Cu (111), bare, reaction HfCp(NMe2)3 → C11H22HfN3* + H* (by C-H scission; HfCp(NMe2)3 = (cyclopentadienyl)tris(dimethylamido)hafnium) at a full inhibitor layer of butyl(dimethylamino)dimethylsilane (bound by SiMe2(nBu)(NMe2) → SiC8H20N* + ½ H2; 1.3 per nm²), less one molecule per cell,, supercell area of 1.48 nm² / r²SCAN+rVV10 / Bader charge of the reacting Cu atom at the transition state 0.04 e / Bader charge of the reacting C atom at the transition state 0.58 e / Bader charge of the reacting H atom at the transition state -0.24 e